DFT results

Within DFT-r2SCAN, the (40-1) surface of La2Ni intermetallic (C2/m) (remark: perhaps lowered by a distortion) is found to have a surface formation energy of 0.65 J/m^2. Within DFT-r2SCAN, the (041) surface of LaAu4Ge2 (lanthanum gold germanide) (Cmmm) is found to have a surface formation energy of 0.74 J/m^2.